With hybrid DFT (HSE06), we obtain for tungsten replacing boron in zincblende boron monophosphide a nearest-neighbour W–P distance, charge state 0 of 2.21 Å and a displacement of W from the lattice site in charge state 0 of 0.09 Å.